Calculations on Ti4Co3Zn (Pmmm) with r2SCAN meta-GGA yield an elastic constant (C44) of 47.0 GPa, an elastic constant (C55) of 95.3 GPa and an elastic constant (C66) of 99.6 GPa. With r2SCAN+rVV10, we obtain for Ca2HgSb (Amm2) an absorption of a small sphere in water (400 to 700 nm) of 12 μm²/μm³ and an absorption of a small sphere in water (700 to 1350 nm) of 7.7 μm²/μm³. Calculations on HfCu12 (I4/mmm) with r2SCAN meta-GGA yield a formation energy of 0.0 eV/atom. Calculations on BaPtAgSb2 (P4/nmm) with r2SCAN+rVV10 yield a colour CIELAB (L*) of 66, a colour CIELAB (a*) of -1, a colour CIELAB (b*) of -7 and a colour CIELAB (C*) of 7. Calculations on KNa2SnF8 (P2/m) with r2SCAN meta-GGA yield a calculated band gap of 2.5 eV. With r2SCAN+U+rVV10, we obtain for CsPmMnBr6 (P312) an electron density of states mass of 0.77 m_e, an effective density of conduction states at 300 K of 1.7e+19 per cm³, a distance to the next conduction band of its spin of 0.48 eV, a distance to the conduction bottom of the other spin of 0.14 eV, a hole mass of 7.7 m_e and a hole density of states mass of 6.1 m_e. With r2SCAN+rVV10, we obtain for PdGeSe3 (C2/m) an electron density of states mass of 0.69 m_e, an effective density of conduction states at 300 K of 1.4e+19 per cm³, a distance to the next conduction band of 0.21 eV, a hole mass of 0.99 m_e, a hole density of states mass of 1.2 m_e and an effective density of valence states at 300 K of 3.4e+19 per cm³. With r2SCAN+U+rVV10, we obtain for Cs6ZnFeO5 (Cm) a calculated least direct gap of 2.08 eV. Calculations on Aurivillius-phase lead bismuth niobate (Cmc21) with r2SCAN meta-GGA yield a field gradient Vzz (Pb) of -14.9 ×10²¹ V/m², a field gradient's asymmetry (Pb) of 0.75, a field gradient Vzz (Bi) of -50.6 ×10²¹ V/m², a field gradient's asymmetry (Bi) of 0.43, a quadrupole coupling size (Bi) of 516 MHz and a highest NQR line (Bi) of 84.8 MHz. With r2SCAN meta-GGA, we obtain for VFeAlC (P-3m1) a states at the Fermi level of 0.51 per eV per atom. With r2SCAN meta-GGA, we obtain for Ca3YZn4 (P4/mmm) a plasma frequency of 4.74 eV, a rms Fermi velocity of 5.85 ×10⁵ m/s, a resistivity times mean free path of 13.4 ×10⁻¹⁶ Ω m², a lowest plasma frequency of 3.72 eV, a highest plasma frequency of 5.17 eV and a resistivity times mean free path along best axis of 11.8 ×10⁻¹⁶ Ω m². Calculations on Mo2Be3B2 (C2/m) with r2SCAN meta-GGA yield a colour CIELAB (L*) of 77, a colour CIELAB (a*) of 0.00, a colour CIELAB (b*) of 5 and a colour CIELAB (C*) of 5.